Computed values

hybrid DFT (HSE06) gives RhPtNiGa intermetallic in F-43m, cubic a density of states within about 0.2 eV of the Fermi energy of 0.672 states/eV per atom, an electron spin polarization in an energy window around EF of -83.73 % and a maximum site-projected spin moment of 1.115 μB.